Simulation summary

Within r²SCAN, Al4P3As (space group R-3m, #166) is found to have a lowest optical phonon at the zone centre (negative if imaginary) of 86.08 cm⁻¹. Within GGA-PBEsol, V3CrB8 (space group P6/mmm, #191) is found to have a density of states within about 0.4 eV of the Fermi level of 0.428 states/eV per atom, a spin polarisation near the Fermi level of 6.65 %, a shear modulus (Hill average) of 236.0 GPa, a Young's modulus (Hill average) of 556.7 GPa, an elastic constant C11 of 695.4 GPa and an elastic constant C12 of 134.1 GPa. Within GGA-PBEsol, MoPAs (space group Cmc2_1, #36) (-1.5% biaxial strain parallel to (001)) is found to have a density of states within about 0.2 eV of the Fermi level of 0.162 states/eV per atom, an energy relative to the unstrained cell of 7.588 meV/atom and a mean in-plane stress, positive in tension of -5.358 GPa. ZrGa2 (space group P6/mmm, #191) was studied in GGA-PBEsol (remark: doubtful), where its mean Fermi velocity equals 4.832 10⁵ m/s. CsNa2As (space group Fm-3m, #225) was studied in SOGGA, where its calculated smallest direct gap equals 0.594 eV. Within HSE, KAsF6 (space group R-3, #148) is found to have a calculated smallest direct gap of 8.150 eV. Within r²SCAN, La4Pt2SiGe5 (space group Fmm2, #42) is found to have a density of 8.017 g/cm³, a mean distance to the nearest neighbour of 2.699 Å, a lattice constant a of 8.634 Å, a lattice constant b of 8.771 Å, a lattice constant c of 14.63 Å and a mean distance from Ge to its 3 nearest neighbours of 2.507 Å. Within HISS, In4Al2NP5 (space group Pm, #6) is found to have a mean electron mass of 0.15 m_e. Within GGA-PBEsol, CaZn2Se3 (space group P3m1, #156) is found to have a mean electron mass of 0.13 m_e. Within r²SCAN, Zr2Ge (space group I4/mcm) is found to have a density of 7.047 g/cm³, a mean distance to the nearest neighbour of 2.807 Å, a lattice constant a of 6.668 Å, a lattice constant c of 5.408 Å and a mean distance from the Ge site to its 10 nearest neighbours of 2.827 Å. Within MACE-MPA-0+D3(BJ) (machine-learned potential), Sb2OSe2 (space group C2/m, #12) is found to have a lowest optical phonon at the zone centre (negative if imaginary) of 41.17 cm⁻¹. Within r²SCAN, LaAgMo2O8 (space group I-4, #82) (under 5 GPa) is found to have a volume of 13 Å³/atom. Within PET-OMat-S (machine-learned potential), TiCuAl2 (space group P4mm, #99) is found to have a shear modulus (Hill average) of 48.85 GPa, a Young's modulus (Hill average) of 127.8 GPa, an elastic constant C11 of 151.6 GPa, an elastic constant C12 of 86.36 GPa, an elastic constant C13 of 98.73 GPa and an elastic constant C33 of 129.2 GPa. SnSi6C (space group P-42m, #111) (-1.2% biaxial strain parallel to (001)) was studied in BLYP, where its calculated band gap equals 0.0 eV. PoTeSe4 (space group P2/m, #10) (sheared by +3.6% between the [100] and [010] axes) was studied in LDA, where its lowest optical phonon at the zone centre (negative if imaginary) equals 19.47 cm⁻¹. Ba2CuO3 (space group Immm, #71) (-1% [001] uniaxial strain) was studied in r²SCAN, where its longest distance from Cu to its first shell of neighbours equals 2.064 Å and its mean transverse strain equals 0.312 %. FrK3Br4 (space group Cmmm) was studied in PET-MAD-S 1.6 (machine-learned potential), where its volume equals 41 Å³/atom. LaAu3B (space group Pm-3m, #221) was studied in BLYP, where its density of states within about 0.2 eV of the Fermi level equals 0.460 states/eV per atom. SiGeN2O (space group P1, #1) (+1.5% biaxial strain in (001), no Poisson relaxation) was studied in HSE, where its lowest optical phonon at the zone centre (negative if imaginary) equals 152.8 cm⁻¹. Within r²SCAN, NaZnAsO4 (space group I-4, #82) (-1% [100] uniaxial strain) (remark: doubtful: two programs disagree under PBEsol) is found to have a shortest distance from O to its first shell of neighbours of 1.692 Å and a longest distance from O to its first shell of neighbours of 1.693 Å. Within PET-OMAD-S (machine-learned potential), In4AlAs5 (space group I-4m2, #119) is found to have an energy of formation of -0.2 eV/atom. Within GGA-PBEsol, TaWCN (space group P-6m2, #187) is found to have a lowest optical phonon at the zone centre (negative if imaginary) of 105.9 cm⁻¹, a resistivity from phonons at 300 K (in the basal plane) of 18.00 μΩ cm, a resistivity from phonons at 300 K (along c) of 108.3 μΩ cm, an electron-phonon coupling constant λ of 0.173 and an electrons' mean free path at 300 K of 14.71 nm. Within N12, PbSn4SeTe4 (space group I4mm) (+3% biaxial strain in the (100) plane) is found to have a volume of 33 Å³/atom. Ta2Ru3Al (space group P4/mmm, #123) was studied in mBEEF, where its calculated band gap equals 0.0 eV.